DFT results

formula, symmetry, system, experiment, theory, remark, result
Mn4Fe3In2, "P-1, no. 2", (001) surface, -, DFT-r2SCAN, -, WF 3.99 eV
Ga2GeSe, "I-42d, no. 122", (110) surface, -, DFT-r2SCAN, -, IP 5.07 eV
Sr2Pd3As3, "Immm, no. 71", -, -, DFT-r2SCAN, -, theoretical density 7.06 g/cm³; energy above the convex hull of competing phases -7 meV/atom; E_coh 4.01 eV per atom; N(EF) 0.30 per eV per atom
CuAlP2S6, "P21/c, no. 14", (001) surface, -, DFT-r2SCAN, -, surface energy per unit area 0.04 J/m²
Sc3SbTe3, "I4132, no. 214", -, -, r2SCAN+rVV10, -, formation energy from the elements -1.34 eV per atom
Li2ZnSnSe4, Pc, -, "density 4.362 g/cm³ (monoclinic, calculated from X-ray cell)", DFT-r2SCAN, -, theoretical density 4.28 g/cm³; energy above the convex hull of competing phases -16 meV/atom; E_coh 3.20 eV per atom
ordered NiSn0.9375Ge0.0625O3, "R3, no. 146", -, -, r2SCAN+U, -, formation energy from the elements -1.62 eV per atom
RbBaPO4, "Pnma, no. 62", -, -, DFT-HSE06, -, "calculated smallest direct band-gap energy Eg,dir 6.97 eV"
Hf2GeN, "P63/mmc, no. 194", compare: mixture, -, RPBE against the same mixture relaxed again, -, RPBE formation energy with respect to the mixture of competing phases 82 meV/atom
Ba3Hf2O7, "I4/mmm, no. 139", -, -, DFT-r2SCAN, no self-trapped carrier was found, EST (electron) 0.00 eV; EST (electron localised on a metal or metalloid) 0.00 eV
Ba2BiFeSe5, "Pnma, no. 62", -, -, r2SCAN+rVV10, -, modulus of rigidity (G) 18 GPa; Young's modulus (Y) 46 GPa
Hf2Ti3N4, "P-3m1, no. 164", (10-13) surface, -, r2SCAN+rVV10, -, WF 2.98 eV
Ba3Al2Si3, "Cmcm, no. 63", -, -, DFT-r2SCAN, -, volume 28.3 A^3/atom
HgGa2Se2, "R-3m, no. 166", -, -, vdW-DF3-opt2, -, volume 27.1 A^3/atom
RhSn8Ge15O48, "P1, no. 1", -, -, DFT-r2SCAN, the magnetic order is undecided, maximum local moment m_max 0.47 μB; spontaneous magnetization 0.01 T; ferromagnetic stabilization energy relative to the lowest competing magnetic order 0.0 meV per magnetic atom
Ag2InBS4, I-4, -, -, DFT-HSE06, -, calculated bandgap energy 2.20 eV